When RuIrNiAl$_3$ (No. 156) is calculated with DFT-PBEsol, the B$_0$ is 212 GPa.